DFT results

amorphous In-Zn-O with In:Zn = 1:1, Zn atom (bonded to 4 O at 1.88 to 2.02 Å), defect-free quenched configuration #3 by HSE06 on r2SCAN geometries (remark: such values missed their lab check; a learned potential made the glass; the sign means little, as η is near 1) → C_Q(⁶⁷Zn) -16.4 MHz
hexagonal CW (P-6m2), randomly located carbon vacancy defects (V_C), 6% of C sites, equivalent to 2.9 per 100 total lattice sites by r2SCAN on PBEsol geometries → density of states at the Fermi level 0.19 states/(eV atom)
a 5-layer stack of WS2 in AbA BaB AcA BaB AbA stacking, sites lettered from the bottom, anions in capitals by HSE06 on r2SCAN+rVV10 geometries (remark: not checked against measurements) → average electrostatic potential at the atoms of layer 2 relative to those of layer 1 (layers numbered from the bottom) 6.4 mV, average electrostatic potential at the atoms of layer 3 relative to those of layer 2 (layers numbered from the bottom) -48.5 mV, average electrostatic potential at the atoms of layer 4 relative to those of layer 3 (layers numbered from the bottom) 48.5 mV, average electrostatic potential at the atoms of layer 5 relative to those of layer 4 (layers numbered from the bottom) -6.4 mV
Cl on O's site in amorphous In-Ga-Zn oxide (In:Ga:Zn = 1:3:6), at an O site originally bonded to Zn at 1.93 Å, Zn at 1.98 Å, Zn at 2.00 Å, Zn at 2.11 Å, Fermi level at the conduction band minimum, against ½Cl2 and ½O2 by HISS (remark: a learned potential made the glass; not checked against measurements; one site in one model) → defect formation energy, q = +1 1.62 eV, defect formation energy, q = -1 3.13 eV
cubic AlRu (Pm-3m), Hf substituting for Al at the (112) antiphase boundary, R = 1/2[11-1], after in-plane sliding away from the ideal structure by PBEsol on r2SCAN geometries (remark: not checked against measurements) → E_seg at the site nearest the fault plane, negative for binding 0.225 eV, segregation energy at the lowest-energy site near the fault (negative = bound) 0.096 eV
low-density non-crystalline InGaZnO₄ (mass density 4.75 g/cm³), O atom (neighbours Ga at 1.81 Å (which has 4 O), Zn at 1.86 Å (3 O), In at 2.44 Å (4 O); 3.69 Å from the defect) at an O vacancy holding one H (charge -1; as H on metal; the missing O was bonded to 2 In and 1 Ga; nearest metals Ga at 1.7 Å, In at 2.6 Å, Ga at 3.2 Å, Zn at 3.3 Å and In at 3.5 Å) by LAK ΔSCF on r2SCAN geometries (remark: not checked against measurements; a learned potential made the glass; it may ionize in a larger cell; metals trap two of the electrons, and in HSE06 such forms are almost never as stable as charge +1; without the cell's charged background, about 0.2 eV higher per unit of positive charge) → O 1s core-level shift (CLS) from the mean O binding energy in the pristine film -0.86 eV
amorphous In-Ga-Zn-O (In:Ga:Zn = 1:1:4), Zn atom (bonded to 4 O; 3.68 Å from the defect) at an O vacancy holding two H (charge 0; as two H on metals; the missing O was bonded to 1 In and 3 Zn; nearest metals Zn at 1.9 Å, Zn at 2.1 Å, Zn at 2.3 Å, In at 2.6 Å and Zn at 3.1 Å) by r2SCAN meta-GGA (remark: such values missed their lab check; a learned potential made the glass; the sign means little, as η is near 1) → C_Q(⁶⁷Zn) -18.7 MHz, EFG tensor asymmetry 0.98
amorphous Al2O3 with 7.2 OH per nm², reaction O-[C3H9Si]* + WCl5 → O-WCl4* + [C3H9Si]Cl at a full inhibitor layer of (dimethylamino)trimethylsilane (bound by SiMe3(NMe2) + H* → SiC3H9* + C2H7N; 2.7 per nm²), 1.11 nm² cell by rev-vdW-DF2//r2SCAN+rVV10 (remark: not checked against measurements; one patch of a glass that a learned potential made; the slab has a lower form) → transition-state energy relative to the separated reactants 0.72 eV, energy barrier with respect to the adsorbed state 1.29 eV, reaction energy from the separated reactants to the adsorbed products -0.79 eV, overall reaction energy, separated reactants to separated products -0.61 eV
Si, substitutional aluminum impurity adjacent to a vacancy, charge -1, spin 1, about D3d symmetry, nucleus: Al with 6 Si at 2.74 to 2.76 Å, part of the defect, 2.74 Å from the atom with the most spin by PBEsol on HSE06 geometries (remark: the ground state is unsure; the isotropic part lacks core polarization) → isotropic ²⁷Al HFCC -25.5 MHz, ²⁷Al anisotropic hyperfine constant b (A∥ = a + 2b) 0.31 MHz
HCl-adsorbed a-HfO₂ (10.0 HCl/nm², initially bare surface), surface unit cell of 1.20 nm² by RPBE//r2SCAN+rVV10 (remark: a rebuilt layer, which a real surface needn't reach; one patch of a glass that a learned potential made) → vacuum potential energy step change from the unmodified surface, relative to the deep-slab potential 0.96 eV
Hf-substituted InGaZnO₄ (R3m, 11.1% of the In sublattice, 1.4×10²¹ cm⁻³), layered Ga/Zn ordering, periodically repeated neutral impurities of Cs symmetry, r2SCAN lattice of the pure host crystal, spin-orbit coupling not included by HSE06 on r2SCAN geometries (remark: this method missed its lab check; another form is close in energy, and other methods may prefer it) → calculated Δ(EC − EV) on doping for the host-like band edges -0.089 eV
vacuum-separated ZrO₂ (011) slab containing 8 cation planes and constructed from the non-centrosymmetric orthorhombic structure (space group Pca2_1), polar axis along c, under -1.5% biaxial strain, clean surfaces labeled by the as-cut polarization by r2SCAN+rVV10 (remark: not checked against measurements) → bulk energy difference ΔE (equally strained parent crystal minus unstrained monoclinic P21/c) 52.6 meV per cation
the gas-phase dissociation GaCl2(OSiMe3) → GaCl2 + OSiMe3 by ωB97M-V//ωB97X-D3(BJ) (remark: not checked against measurements) → bond dissociation energy (BDE) at 0 K 4.40 eV
methyl-terminated amorphous SiO₂ with residual OH (2.8 Si-CH₃ and 1.4 OH per nm²), a model of SiOCH, GeCl4 adsorbed, 1.45 nm² surface unit cell by HSE06-D3(BJ)//r2SCAN+rVV10 (remark: not checked against measurements; one patch of a glass that a learned potential made; the slab may have a lower form) → E_ads of the molecule (negative = bound) -0.61 eV
bare bixbyite Y₂O₃(111) surface, reaction Y* + 3 HCOOH(g) → Y vacancy holding 3 H + Y(HCOO)3(g) at a top Y atom (originally bonded to 5 O), surface unit cell of 1.94 nm² by HSE06-D3(BJ)//r2SCAN+rVV10 (remark: r2SCAN+rVV10 missed its lab check on which materials etch) → energy change of the overall reaction per etched atom -0.71 eV
Pca2_1 HfO₂:(Y,Si) with 6.25% Y and 3.12% Si on the cation sublattice and 1.56% charge-compensating V_O on the O sublattice, fully relaxed, one Hf₂₉Y₂SiO₆₃ special quasirandom structure (SQS), single-domain, x_1 along the long axis and x_3 along P, with P referenced to fluorite by r2SCAN meta-GGA (remark: not checked against measurements) → piezo coefficient d33 -0.9 pm/V, piezo coefficient d31 -2.4 pm/V, piezo coefficient d32 -1.5 pm/V, piezo coefficient d15 -0.5 pm/V, piezo coefficient d24 8.5 pm/V, thin-film piezoelectric coefficient d33,f along c, substrate-clamped -2.04 pm/V
cubic RuSi (Pm-3m), tensile loading in the [110] direction, uniaxial stress state by r2SCAN meta-GGA → ε_trans (⊥ load, ⊥ [001]) at ε_axial = +1% -0.6 %, ε_trans (⊥ load, ⊥ [001]) at ε_axial = +2.5% -1.3 %, ε_trans (⊥ load, ⊥ [001]) at ε_axial = +5% -2.4 %
single Ru adatom on a coherently strained Pd bilayer on a substrate of Mo(110) by transition-state theory on r2SCAN+rVV10 (remark: not checked against measurements; the adatom is metastable, as it's lower once it enters or rearranges the surface; the adatom is partly embedded, or the surface buckles under it; probably depends on the cell's size; the added element's arrangement is assumed) → hop frequency per pathway in the easiest direction at 25 °C 0.22 s⁻¹, hop frequency per pathway in the easiest direction at 100 °C 97 s⁻¹, hop frequency per pathway in the easiest direction at 250 °C 100000 s⁻¹, hop frequency per pathway in the easiest direction at 400 °C 4.9e+06 s⁻¹
Ga₂O₃ in the amorphous state, Ga atom (bonded to 5 O; 3.34 Å from the defect) at interstitial H (charge -1; as a hydroxyl; nearest metals Ga at 2.4 Å, Ga at 2.4 Å, Ga at 2.8 Å, Ga at 3.0 Å and Ga at 3.3 Å) by r2SCAN meta-GGA (remark: such values missed their lab check; a learned potential made the glass; metals trap two of the electrons, and in HSE06 such forms are almost never as stable as charge +1; includes a lasting rearrangement of the glass) → C_Q (e²qQ/h) of ⁷¹Ga -24.3 MHz, EFG tensor asymmetry 0.74
an antiparallel bilayer of HfS2 in AbC AcB stacking, sites lettered from the bottom, anions in capitals, doped by two symmetric gates, carriers at 300 K, atoms held fixed by rev-vdW-DF2 (remark: not checked against measurements) → carrier fraction in layer 1 (counted from the bottom) at 3×10¹³ cm⁻² hole doping 0.54, carrier fraction in layer 2 (counted from the bottom) at 3×10¹³ cm⁻² hole doping 0.46, carrier fraction in layer 1 (counted from the bottom) at 1×10¹³ cm⁻² hole doping 0.59, carrier fraction in layer 2 (counted from the bottom) at 1×10¹³ cm⁻² hole doping 0.41, carrier fraction in layer 1 (counted from the bottom) at 0.3×10¹³ cm⁻² hole doping 0.65, carrier fraction in layer 2 (counted from the bottom) at 0.3×10¹³ cm⁻² hole doping 0.35
clean Ru(0001), reaction [C4H10O3P]H* + MoO2Cl2 → [C4H10O3P]MoOCl2(OH)* at a full inhibitor layer of butylphosphonic acid (bound by BuPO3H2 → PC4H10O3* + ½ H2; 5.7 per nm²), 1.57 nm² surface unit cell by r2SCAN+rVV10 (remark: not checked against measurements; an inhibitor lifts off the surface, over an unknown barrier; an unconfirmed saddle; its electronic state is in doubt; the adsorbed precursor is ionized, so this holds only at about one per cell; the reference layer relaxed to a lower form) → energy barrier with respect to the adsorbed state 1.32 eV
perovskite-type SrTiO₃, (001) film clamped to the lattice of BaSnO3, space group Ima2, pseudocubic axes a ≤ b, single domain at 0 K and fixed strain by DFT (PBEsol) (remark: the same calculation in r2SCAN+rVV10 missed its lab check; the cell is polar, so this may be a frozen ferroelectric's response; omits the quantum motion that keeps real SrTiO3 non-polar) → out-of-plane dielectric constant between fields of ±1 MV/cm 38.5, induced out-of-plane polarisation at a field of 1 MV/cm 3.32 μC/cm2, volumetric energy storage density (ESD) at 1 MV/cm applied across the film thickness 1.65 J/cm³
wurtzite AlN (P63mc), As on N's site, charge +3, spin 1/2, about C1 symmetry, nucleus: Al with 4 N at 1.86 to 1.91 Å, 4.97 Å from the atom with the most spin by DD-PBE0 on HSE06 geometries (remark: the isotropic part lacks core polarization) → isotropic ²⁷Al HFCC 9.49 MHz, ²⁷Al anisotropic hyperfine constant b (A∥ = a + 2b) 2.07 MHz
amorphous In-Ga-Zn-O (In:Ga:Zn = 2:1:1), Zn atom (bonded to 4 O; to 5 O without the defect; 3.45 Å from the defect) at interstitial H (charge -1; as a hydroxyl; nearest metals In at 2.5 Å, Zn at 2.6 Å, Ga at 2.6 Å, In at 2.6 Å and In at 3.0 Å) by LAK on r2SCAN geometries (remark: such values missed their lab check; a learned potential made the glass; it may ionize in a larger cell; metals trap two of the electrons, and in HSE06 such forms are almost never as stable as charge +1; includes a lasting rearrangement of the glass) → C_Q(⁶⁷Zn) 43.6 MHz